trigonal Hf2W2SeTe7 in P3m1 by r2SCAN => calculated band-gap energy 0.00 eV
cubic CdMg2 in Fm-3m by LDA => E_form 0.00 eV per atom
BiSbSe2Te, sheet by LDA => ionization potential 5.76 eV
pyrite RuS2 in Pa-3, cell parameters taken from NiS2 by PBEsol => average distance from each atom to its closest neighbor 2.219 angstrom, mean bond length between the Ru site and its 6 nearest neighbours 2.311 angstrom